First-principles data

With DD-PBE0, we obtain for H_O in low-density a-InGaZnO4 (4.75 g/cm³) (Fermi level at the conduction band minimum, against ½O2 and ½H2) (remark: a learned potential made the glass; not checked against measurements) a standard deviation of the defect formation energy across sites (q = +1) of 0.43 eV.